{"compound": "HfTa2Si2", "space_group": "P4/mbm", "method": "r²SCAN", "unscreened Drude plasma frequency ħω_p [eV]": 2.93, "smallest principal value of unscreened ħω_p [eV]": 2.71, "lowest bulk plasmon energy [eV]": 20.42, "opaque-surface solar absorptance α_sol [%]": 44, "visible light transmittance of a 10 nm film [%]": 20, "width of the hyperbolic region [eV]": 0.00}